DFT results

Crystal & Space group & Case & Functional & Calculated band gap [eV] \\
\hline
SrTaH₇ & P2₁/m & under 3 GPa & vdW-DF-C09 & 1.27 \\
Y2LuHf3Ir6 & Immm & - & HSE06 hybrid DFT & 0.00 \\
Y₂Pt₃PdGa₂ & P3m1 & - & DFT (PBEsol) & 0.00 \\
MgCd3Te4 & I-42m & +1.5% biaxial strain in the (110) plane & HSE06 hybrid DFT & 1.77 \\